Computed values

MoAg [P-6m2] was studied in PW91, where its density of electronic states g(E) within roughly 0.2 eV on either side of the Fermi level equals 0.772 states/eV per atom and its average band velocity magnitude at EF equals 5.808 10⁵ m/s.
D022 Al3Ta (-2% uniaxial strain parallel to [110]) was studied in EAM (force field) (remark: without LO-TO splitting), where its highest Γ-point phonon frequency equals 302 1/cm.